First-principles data

We ran LDA on Ag3AsO4 (P-43n, cubic) and found that its electronic DOS in a window of about ±0.4 eV centered on the Fermi energy is 0.317 states/eV per atom.
When Mg14CuAl (P-6m2, hexagonal) is calculated with MS0, the electronic DOS in a window of about ±0.4 eV centered on the Fermi energy is 0.310 states/eV per atom.